DFT results

| Compound | Space group | Method | Density [g/cm³] | Energy above competing phases [meV/atom] | Cohesive energy [eV/atom] |
|---|---|---|---|---|---|
| ZrBaF6 | Cmme, no. 67 | r2SCAN+rVV10 | 4.86 | 16 | 5.90 |